Calculated properties

We ran LDA on the (10$\bar{1}$0) surface plane of IrPt (space group R$\bar{3}$m) (thickness t = 4.7 Å) and found that its calculated electronic band gap is 0.00 eV. We ran r²SCAN on a neutral Ga vacancy in GaAlNAs (space group R3m) (28-atom cell, from the pure elements) (remark: doubtful: it includes the strain energy of another functional's geometry) and found that its formation energy E$_{f}$ is 1.40 eV. When the (010) surface plane of GeSiN$_{2}$O (space group Cm) (thickness t = 7.5 Å) is calculated with PBE+D3, the ionization potential (IP) is 6.44 eV. We ran PBE+D3(BJ) on MoReS$_{4}$ (space group Cm) and found that its atomic volume is 17.0 Å3/atom. When the (10$\bar{1}$0) surface plane of nickeline (NiAs) (space group P6$_{3}$/mmc) (thickness t = 6.2 Å) is calculated with MACE-MPA-0 (machine-learned potential), the surface energy σ is 0.77 J/m2. When Cd$_{3}$HgMgSe$_{5}$ (space group Cm) is calculated with GGA-PBEsol, the atomic volume is 27.9 Å3/atom. When Na$_{4}$SrCaV$_{8}$O$_{24}$ (space group P422) is calculated with GGA-PBEsol (remark: doubtful), the electron band mass is 3.71 m_e. We ran GGA-PBEsol on Ti$_{3}$MoSi$_{4}$ (space group Pmmm) (ε$_{biaxial}$ = -1.5%, strain plane (010) in the ordered-cell basis) and found that its unit-cell parameter a is 3.440 Å, its unit cell dimension b is 4.390 Å and its unit-cell edge length c is 7.399 Å.